Simulation summary

- amorphous gallium zinc oxide with an atomic Ga:Zn ratio of 2:1, O atom (bonded to 2 Ga; 2.82 Å from the defect) at an O vacancy (charge +2; the missing O was bonded to 3 Ga; nearest metals Ga at 2.4 Å, Ga at 2.5 Å, Ga at 2.6 Å, Ga at 2.8 Å and Zn at 3.0 Å): r2SCAN (remark: such values missed their lab check; a learned potential made the glass; includes a lasting rearrangement of the glass) ¹⁷O quadrupolar coupling constant C_Q -5.18 MHz, electric-field-gradient (EFG) asymmetry η 0.84
- isolated neutral Y–Tc atom pair, pair energy minus the sum of the isolated-atom energies, lowest state found: scalar-relativistic Hartree-Fock (remark: not checked against measurements) interatomic potential energy U(r) at r = 0.3 Å 10163.6 eV, interatomic potential energy U(r) at r = 0.35 Å 6866.1 eV, interatomic potential energy U(r) at r = 0.4 Å 4895.6 eV, interatomic potential energy U(r) at r = 0.45 Å 3449.1 eV, interatomic potential energy U(r) at r = 0.5 Å 2470.0 eV, interatomic potential energy U(r) at r = 0.6 Å 1378.0 eV
- amorphous In-Ga-Zn oxide (In:Ga:Zn = 2:2:1), O atom (of a hydroxyl; neighbours Ga at 2.02 Å (which has 5 O), Zn at 2.07 Å (4 O), In at 2.48 Å (6 O); H at 0.979 Å; 0.98 Å from the defect) at interstitial H (charge +1; as a hydroxyl; nearest metals Ga at 2.5 Å, Zn at 2.6 Å, In at 2.8 Å, In at 2.8 Å and In at 3.0 Å): r2SCAN (remark: not checked against measurements; a learned potential made the glass; without the cell's charged background, about 0.2 eV higher per unit of positive charge; with the core hole its sign may differ) initial-state O 1s core-level shift (CLS) from the mean O binding energy in the defect-free film 1.11 eV, initial-state O 1s core-level binding energy shift relative to the same atom in the defect-free structure 1.67 eV
- gas-phase dissociation GeMe4⁺ → GeMe3 + CH3⁺: ωB97M-V//ωB97X-D3(BJ) (remark: not checked against measurements) E_diss at 0 K 4.19 eV
- amorphous SiO2 with 4.1 OH per nm², (diethylamino)trimethylsilane adsorbed, 1.45 nm² cell: ωB97M-V//r2SCAN+rVV10 (remark: not checked against measurements; one patch of a glass that a learned potential made; the slab has a lower form) adsorption energy for molecular (undissociated) adsorption, negative if favorable -1.01 eV
- 2×1 reconstruction of the clean Si(001) surface, reaction Si2H6(g) → Si2H5* + H* (dissociative adsorption) at the two atoms of one dimer (bare Si and bare Si), lateral cell area of 2.36 nm²: r2SCAN+rVV10 product-state bond length of the newly formed Si–Si bond 2.35 Å, bond distance of the new H-Si bond in the product state 1.49 Å
- low-density amorphous InGaZnO4 (4.75 g/cm³), In atom (bonded to 5 O; 3.75 Å from the defect) at an O vacancy (charge 0; the missing O was bonded to 2 Ga and 1 Zn; nearest metals Ga at 2.1 Å, Ga at 2.4 Å, Zn at 2.6 Å, In at 3.6 Å and In at 3.6 Å): r2SCAN (remark: such values missed their lab check, which had only other elements; a learned potential made the glass) ¹¹⁵In quadrupolar coupling constant C_Q 279 MHz, electric-field-gradient (EFG) asymmetry η 0.28
- TiN(111) with a full O layer on the sites of the next N layer and one third of the O terminated by H, versus amorphous HfO2 (6.7 OH/nm²), initial uptake of tetrakis(dimethylamido)hafnium after the inhibitor butylphosphonic acid (100 Pa; a layer with a one-molecule gap in each cell wherever it stays), 10 Pa precursor partial pressure: transition-state theory on optB88-vdW//r2SCAN+rVV10 (no better than guessing on published processes) (remark: r2SCAN+rVV10 missed its lab check on sticking probabilities; first steps on ideal surfaces, not a film's selectivity; one patch of a glass that a learned potential made; the limits are for a further step that takes 1 s or no time; this approach missed its lab check on selectivity; uptake on HfO2 may be too high; uptake on oxidised TiN is rough) lower bound on log₁₀(r_TiN,ox/r_HfO2) for oxidized TiN at 350 °C 0.0, upper limit of lg(R_TiN,ox/R_HfO2) at T = 350 °C 1.7
- Ir atom inserted into amorphous Al2O3, electron chemical potential at midgap: r2SCAN (remark: not checked against measurements; a learned potential made the glass) most stable charge state 1 e
- SrHfO3 perovskite with 2 H_i and 1 V_Sr per 8 f.u., minimum-energy configuration among those sampled, fully optimized, Pm symmetry, a ≤ b ≤ c in pseudocubic notation, monodomain, clamped-cell response at 0 K: r2SCAN+rVV10 with PBEsol's Born charges and ε∞ (remark: not checked against measurements) a-axis relative permittivity between −1 and +1 MV/cm 26.7, electric-field-induced polarisation at 1 MV/cm along the stiffer of the ±a directions 2.26 μC/cm2, energy storage density at 1 MV/cm along the a axis, in the stiffer sense 1.13 J/cm³, polarization change ΔP along a under 1 MV/cm applied in the dielectrically softer sense 2.29 μC/cm2, a-axis stored energy density U at 1 MV/cm for the softer polarity 1.15 J/cm³
- V_O defect in the interface region of a-Al2O3 on a-InGa3Zn2O8, distance to interface 2 = 2.8 Å, in a-InGa3Zn2O8, nearest neighbors 3 × Ga, 1 × Zn: HSE06 (remark: one site in one model; one charge is only metastable; a lower structure may be missing; this method missed its lab check; includes rebonding) unrelaxed trap level (+1 → +2, initial-state geometry) above the valence band top of amorphous InGa3Zn2O8 1.54 eV, relaxation energy after the vertical transition from charge +1 to +2 2.54 eV, offset ΔQ of the potential energy minima in the configuration coordinate diagram, +2/+1 25.8 amu^½ Å
- Au single atom on defective free-standing 1H-TaS2 monolayer with one missing Ta atom: RPBE on rev-vdW-DF2 geometries (remark: not checked against measurements; a trap on the path costs more to leave; leaving the opening costs more) barrier to cross the sheet from its landing position 0.41 eV
- amorphous 3:1:2 indium-gallium-zinc oxide, In atom (bonded to 5 O; to 6 O without the defect; 3.65 Å from the defect) at an O vacancy holding two H (charge 0; as two H on metals; the missing O was bonded to 4 In; nearest metals In at 1.9 Å, In at 2.2 Å, In at 2.4 Å, In at 2.4 Å and Ga at 3.4 Å): r2SCAN (remark: not checked against measurements; a learned potential made the glass; with the core hole its sign may differ) initial-state In 1s core-level shift (CLS) from the mean In binding energy in the defect-free film -0.04 eV, initial-state In 1s core-level binding energy shift relative to the same atom in the defect-free structure 0.32 eV
- β-Si3N4 (space group P63/m), N on Si's site, net spin 1 μB at charge 0 and 0 μB at charge -1, in a metastable form at charge 0: HSE06 acceptor ionization energy (0/1-) 1.69 eV, E_CBM - E(0/1-) 4.08 eV
- surface step SiH3OC(CH3)(CHC(CH3)(O))* → acac* + SiH3* on the Co/Si-terminated CoSi(100) surface, acac: acetylacetonate: r2SCAN+rVV10//rev-vdW-DF2 (remark: not checked against measurements; a lower, chelated state may have been missed; the slab's lower magnetic state isn't used) reaction energy relative to isolated adsorbed species, without coadsorbate interactions 0.07 eV
- tetragonal intermetallic TiAl (space group P4/mmm), H diffusing interstitially, over-barrier hopping only, D_min direction [001]: r2SCAN + harmonic transition-state theory (remark: not checked against measurements; run without spin, though r2SCAN would give the crystal moments) log₁₀[D(100 °C)/(m² s⁻¹)] -17.4, log₁₀[D(400 °C)/(m² s⁻¹)] -12.1, log₁₀[D(800 °C)/(m² s⁻¹)] -9.6, diffusion activation energy Q (from the slope of the Arrhenius plot at 400 °C) 0.88 eV, log₁₀[D₀/(m² s⁻¹)] at 400 °C -5.5
- gas-phase reaction Al(N(CH3)2)2I → Al(N(CH3)2)2 + I: a collision-limit estimate on PBE0-D3(BJ) with Lindemann falloff (remark: not checked against measurements) log10 of an upper bound on the rate constant in s⁻¹ at 300 °C, in 100 Pa of N2 -15.2
- clean Cu(111), C atom (in C5MoO5; bonded to O and Mo, and to Cu of the surface; one of 2 alike) of the adsorbed product of the step Mo(CO)6 → Mo(CO)5* + CO*, 1.14 nm⁻² coverage: r2SCAN+rVV10 (remark: the product may have lower forms) C–O bond length 1.15 Å, C–Mo bond length 2.06 Å, C(adsorbate)-Cu(surface) bond distance 2.45 Å, Δz above the uppermost heavy atom of the adsorbate-free surface 2.6 Å
- H2SO4-mediated Si–N bond cleavage in the Si(NH2)3-NHSiH3 cluster model of SiN_x in water, associative route in 1 M pre-associated etchant with 3 extra explicit solvent waters: LC-ωPBE-D3(BJ)/SMD//B3LYP-D4 (remark: this method missed its lab check; probably overstates the barrier, as another protonated group would leave first; ωB97M-V's Si-N barriers are far below those from measured etch rates) ΔG‡ at 25 °C (maximum rise in G from the reactants or any prior minimum) 62.1 kJ mol⁻¹, log10 of the per-bond transition state theory rate in s⁻¹ at 25 °C with 1 M preformed etchant complex 1.9
- the gas-phase reaction BCl3(OMe2) → BCl3 + Me2O: PBE0-D3(BJ) (remark: this method missed its lab check) BDE at 298 K 48.0 kJ mol⁻¹, entropy of reaction at 298 K and 1 bar 162 J/(mol K)
- 4H-SiC, complex formed by B on the Si site and the O interstitial, 4H polytype, charge 0, spin 1/2, on the hexagonal site of Si, about C1 symmetry, nucleus: C with 1 O at 1.44 Å and 3 Si at 1.86 to 1.88 Å, 3.62 Å from the atom with the most spin: DD-PBE0 on HSE06 geometries isotropic HFCC for ¹³C 12.0 MHz, dipolar part of the ¹³C hyperfine interaction, (A∥ − A_iso)/2 3.53 MHz, spin density integrated over the atom's Voronoi cell 0.023 electrons
- rutile TiO2 with 2 Ti replaced by Y and 1 oxygen vacancy in a supercell of 8 formula units, most stable of the arrangements considered, (001) epilayer, -2% equibiaxial strain, symmetry Imm2, ideal rutile lattice directions, a no longer than b: PBEsol (remark: the same calculation in PBEsol on the r2SCAN+rVV10 structure missed its lab check) ε_∞,aa 5.37, ε_∞ along b 5.37, ε_∞ (E ∥ c) 5.92
- hydroxylated wurtzite ZnO(0001) (5.6 bridging OH/nm²), band of the Zn-O stretch of O bonded to Mo and Zn (mixed with the skeletal bend at Mo bonded to Cl and four O; one mode per cell) at the reacting site after the step O-H* + MoO2Cl2 → O-MoO2Cl* + HCl, A_cell = 1.1 nm²: PBEsol (remark: the slab has an unscreened polarization field; the product may have lower forms) ⟨d⟩ of the stretching bonds 1.969 Å
- tetragonal platinum silicide Pt2Si (space group I4/mmm), J ⟂ [010] within the (100) surface plane, single crystal, Fuchs-Sondheimer-type diffuse surfaces with p = 0: r2SCAN + a Boltzmann size-effect model (remark: not checked against measurements; its bulk resistivity comes from a calculation that missed its lab check) 295 K resistivity of a square nanowire, 5 nm × 5 nm cross-section 15.0 μΩ cm, 295 K resistivity of a square nanowire, 10 nm × 10 nm cross-section 9.67 μΩ cm, 295 K resistivity of a square nanowire, 20 nm × 20 nm cross-section 6.72 μΩ cm
- first intermediate in the aqueous cleavage of the Si-O bond of Si(OSiH3)F2-OSiH3 (a cluster model of SiO2) by NH2OH (by its O), 3 further explicit waters, etchant at 1 mol/L, associative path; at this point: adduct: B3LYP-D4/C-PCM Si(central)–O(leaving) bond length 1.653 Å
- aqueous equilibrium [AsO2(HO2)2]⁻ + H2O2 + H2O ⇌ [As(HO2)3(OH)3]⁻, ligand, in any protonation state: peroxide: PBE0-D3(BJ)/SMD//B3LYP-D4 with 12 explicit outer waters (remark: not checked against measurements, and ωB97M-V/SMD's mean absolute error on binding constants is 1.8 log units) log10(K_eq) at T = 25 °C -3.2
- aqueous cleavage of the B-O bond of B(OH)2-OSi(OH)3 (a cluster model of borosilicate glass) by two HF, associative route in 1 M pre-associated etchant with 3 extra explicit solvent waters: r2SCAN-D4/SMD//B3LYP-D4 (remark: this method missed its lab check; the change with temperature is unreliable) log10 of the per-bond transition state theory rate in s⁻¹ at 80 °C with 1 M preformed etchant complex 5.5
- hexagonal Zr (space group P63/mmc), Ti at a substitutional site: optB86b-vdW on r2SCAN geometries (remark: not checked against measurements) solution energy of Ti relative to bulk Ti 0.19 eV
- dissociative electron capture by gaseous MoSCl2 to give MoSCl⁻ and atomic chlorine: ωB97M-V//ωB97X-D3(BJ) (remark: not checked against measurements) 0 K thermochemical limit for the reaction 2.06 eV
- the aqueous cleavage of the Al-O bond of [AlF2(H2O)3-OH2]⁺ by water, 3 further explicit waters, in pure water, water exchange: r2SCAN-D4/SMD//B3LYP-D4 (remark: this method missed its lab check; the change with temperature is unreliable; ωB97M-V's barriers on metals are below measured ones) lg(k/s⁻¹) per bond from Eyring theory in pure H2O at 80 °C 7.9, lg(k/s⁻¹) per bond from Eyring theory in pure H2O at 160 °C 7.6
- bixbyite In2O3 (space group Ia-3), F interstitial: DD-RSH-CAM (remark: a lower state may be missing; the carriers may be the host's own; a charge may not be stable; the host's gap may be too wide; this method missed its lab check) E(1+/0) - E_VBM 1.09 eV, donor ionization energy (1+/0) 2.59 eV
- zinc blende InP, Co on the In site, q = -1, S = 3/2, without phonon–carrier scattering, n_def = 1×10²⁰ cm⁻³: PBEsol (partly with r2SCAN force constants) + T-matrix and Boltzmann transport (remark: the same calculation in r2SCAN missed its lab check on dopants that give free carriers; the defect's scattering is probably a little low; leaves out scattering by the defect's spin or reorientation) lattice thermal conductivity (LTC) at T = 200 K 41.6 W m-1 K-1, lattice thermal conductivity (LTC) at T = 400 K 21.7 W m-1 K-1, lattice thermal conductivity (LTC) at T = 600 K 13.9 W m-1 K-1